Calculated properties

1. Ir$_2$TaZr in P4/mmm, (110)-oriented surface, 6.3 Å film: optB88-vdW E$_{vac}$ − E$_F$ 3.80 eV
2. Te$_3$TiZr in P2$_1$/m, (010)-oriented surface, 9.5 Å film: r²SCAN E$_{vac}$ − E$_F$ 4.56 eV
3. BRh$_6$Sc$_2$ in Fm-3m, (111)-oriented surface, 18.3 Å film: r2SCAN+SOC E$_{vac}$ − E$_F$ 4.54 eV
4. CuLa$_3$ in P4/mmm, (110)-oriented surface, 12.8 Å film: LDA E$_{vac}$ − E$_F$ 2.99 eV
5. AuV$_8$ in I4/mmm, (100)-oriented surface, 13.3 Å film: HISS (remark: doubtful: a missing or small moment may come from starting with too little spin, or none) E$_{vac}$ − E$_F$ 3.50 eV
6. CoMnRuSn in F-43m, (110)-oriented surface, 6.4 Å film: N12 E$_{vac}$ − E$_F$ 4.14 eV
7. Sn$_3$SrTi in P6$_3$/mmc, (11-20)-oriented surface, 13.8 Å film: HISS E$_{vac}$ − E$_F$ 4.27 eV
8. FePd2Cu, (100) film, about 8 Å thick ({110} on the underlying tetragonal axes), with Zn for the outermost Cu: HISS E$_{vac}$ − E$_F$ 4.35 eV
9. MnCr2O8, neutral Mn-on-Cr antisite in a sheet, 33-atom cell: PBEsol (remark: doubtful) E$_{vac}$ − E$_F$ 7.35 eV
10. Co$_3$Pt in I4/mmm, (100)-oriented surface, 5.4 Å film: r²SCAN E$_{vac}$ − E$_F$ 4.67 eV
11. NiSi$_2$Ti, (100) thin film, about 11 Å thick (on the ordered crystal's own axes), with Ta for the outermost Ti: r²SCAN E$_{vac}$ − E$_F$ 4.65 eV
12. Sr4GaBi in C2/c, (110) surface, 15.1 Å film: vdW-DF2 (remark: doubtful: a label or description may not fit the structure that was computed) E$_{vac}$ − E$_F$ 1.48 eV
13. Co$_3$Ni$_8$ in C2/m, (100)-oriented surface, 7.5 Å film: HSEsol E$_{vac}$ − E$_F$ 4.18 eV
14. Mn$_4$NbP$_2$ in P4$_2$/mnm, (100)-oriented surface, 16.7 Å film: PBEsol (remark: doubtful) E$_{vac}$ − E$_F$ 4.21 eV
15. PdSe$_2$Zr$_6$, (10-10) thin film, about 13 Å thick (on the ordered crystal's own axes), with Sn for the outermost Zr: HSE06 (remark: doubtful) E$_{vac}$ − E$_F$ 4.37 eV
16. C$_4$Hf$_2$TiW in R3m, (11-20)-oriented surface, 6.3 Å film: r2SCAN+SOC E$_{vac}$ − E$_F$ 3.54 eV